DFT results

When MnCoAl2 (I4/mmm) is calculated with DFT (PBE), the magnetization M is 0.00 μ_B/atom.
We ran r2SCAN meta-GGA on Na3Rh7B6 (F222) and found that its magnetization M is 0.00 μ_B/atom.
When Ti2CsF9 (Imma) is calculated with r2SCAN meta-GGA, the cell volume per atom is 17.4 Å³ per atom.
When LaCN2I (P2_1/m) (compare: mixture) is calculated with PBE against the same mixture, the PBE energy relative to the mixture of competing phases is 21 meV per atom.